Simulation summary

1. U$_{2}$SbAsSe$_{2}$ [P$\bar{4}$m2, no. 115], 1 + 1 superlattice: r2SCAN density of states within about 0.4 eV of the Fermi energy 0.822 states/eV per atom, spin polarization near the Fermi level 80.52 %, largest on-site spin moment 2.521 μB
2. Nb$_{6}$GeSb [P$\bar{4}$m2, no. 115], 2 + 2 superlattice: r2SCAN density of states within about 0.4 eV of the Fermi energy 0.878 states/eV per atom
3. PbInCu$_{10}$ [Pmmm, no. 47]: PBEsol density of states within about 0.4 eV of the Fermi energy 0.282 states/eV per atom
4. In$_{2}$Zn$_{2}$Ca$_{2}$Ba [R$\bar{3}$m, no. 166]: r2SCAN density of states within about 0.4 eV of the Fermi energy 0.433 states/eV per atom
5. SrNiPdGaSi [P4/nmm], 1 + 1 superlattice: HSE06 density of states within about 0.4 eV of the Fermi energy 0.438 states/eV per atom
6. GaAlHgAgO$_{4}$ [P3m1, no. 156], 1 + 1 superlattice: LDA density of states within about 0.4 eV of the Fermi energy 0.297 states/eV per atom
7. WMoN$_{2}$ [P$\bar{6}$m2, no. 187], 2 + 2 superlattice: r2SCAN density of states within about 0.4 eV of the Fermi energy 0.530 states/eV per atom
8. Pd$_{3}$Hf [Pm$\bar{3}$m, no. 221]: r2SCAN density of states within about 0.4 eV of the Fermi energy 0.424 states/eV per atom